CdHgCa2S4 (P3m1) by PBE+D3 → calculated minimum direct energy gap 0.993 eV
WMoO6 (I4/mmm) by HSE06@PBE → calculated minimum direct energy gap 1.833 eV
zinc(II) oxide (ZnO), +2% uniaxial strain along [1-100] by HSE06@PBE → calculated minimum direct energy gap 2.643 eV; vs lab value: unstrained ZnO (adamantine, P63mc): band gap 3.3 eV (300 K)
orthorhombic lanthanum tantalate, -3.6% biaxial strain in the (001) plane, other dimensions held by DFT-r2SCAN → calculated minimum direct energy gap 3.995 eV
MgHgZn2Te4 (P-4m2), -2.25% uniaxial strain along [100] by DFT-r2SCAN → calculated minimum direct energy gap 1.137 eV
Sc2Ge2Se5 (P-3m1) by PBE0 → calculated minimum direct energy gap 1.860 eV
CdPb3O4, 2D slab, +0.8% biaxial strain in its plane by HSE06@PBE → calculated minimum direct energy gap 2.672 eV
TiGeC2 (P63mc) by DFT-PBEsol → calculated minimum direct energy gap 1.335 eV
YSc2InN4 (I-4m2), -3% uniaxial strain along [110] by GW (G0W0@PBE) → calculated minimum direct energy gap 1.377 eV
MgZn3S2Se2 (P3m1), +1% uniaxial strain along [1-100] by PBE0@PBE → calculated minimum direct energy gap 3.356 eV
Lu2YSc3O9 (P3m1), +1.5% biaxial strain in the (0001) plane by DFT-HSE06 → calculated minimum direct energy gap 5.589 eV
MoSSe, 2D slab by DFT-PBEsol → calculated minimum direct energy gap 1.688 eV
CaRh2O4 (Fd-3m), +4.5% uniaxial strain along [111] by optB88-vdW → calculated minimum direct energy gap 1.245 eV
potassium hydrogen difluoride (KHF2) (I4/mcm), -0.75% uniaxial strain along [100] by DFT-PBE → calculated minimum direct energy gap 7.712 eV
ScGaN2 (P3m1) by DFT-PBEsol → calculated minimum direct energy gap 2.172 eV
2H-cuprous aluminate, -1.2% biaxial strain in the (0001) plane by PBE0 → calculated minimum direct energy gap 4.727 eV